First-principles data

Crystal  System  Theory  Remark  Defect level (+2/+1) above EV of 4H-SiC [eV]  Defect level (+1/0) above EV of 4H-SiC [eV]
O vacancy near the interface of SiO2 on the polar faces of 4H-SiC  a-SiO2, 3.4 Å from interface 1 with the Si-terminated (0001) face of 4H-SiC, 2-Si-bonded site  r2SCAN  one site in one model; a metastable level in HSE06; the same calculation in HSE06 missed its lab check  0.71  0.23